First-principles data

| crystal | system | functional | remark | result |
|---|---|---|---|---|
| O-deficient, La-doped monoclinic HfO2 (P21/c), 6.25% of cation sites holding La and 1.56% of O sites empty for charge neutrality | stress-free, one quasi-random Hf30La2O63 cell | r2SCAN+rVV10 | - | mean static relative permittivity at constant strain 18.1; smallest eigenvalue of the static εr tensor at zero strain change 15.1; second-largest principal static permittivity at constant strain 19.0; largest principal static dielectric constant at fixed strain 20.1 |
| Si0.5Ge0.5(100)-(2×1), with one Cl on each dimer atom, after replacing 3.3 Cl per nm² by F | 1.23 nm² cell | r2SCAN+rVV10 | one random arrangement of the alloy; this method missed its lab check on level shifts | ΔV_vac relative to the unmodified surface, referenced to the bulk-like potential in the slab interior 0.30 eV |